According to DFT (PBE), MoRe (space group Cmm2) (at 3 GPa) has a maximum distance from Mo to its first-shell neighbors of 2.732 Å and a dilatation ΔV/V of -0.943 %.